First-principles data

TiPt2CoGe2 (P-6m2), under 3 GPa by HSE06 (remark: doubtful) => volume 14.6 Å^3/atom
WMo2S2Se2Te2 (P3m1), P3m1 order with 0% unlike pairs by rVV10 => volume 22.5 Å^3/atom
Fe2Pt2Ni3 (Cmmm), -0.5% axial strain in the [100] direction by EAM (force field) => volume 11.7 Å^3/atom
Fe3NiS6 (R-3) by N12 (remark: doubtful) => volume 14.0 Å^3/atom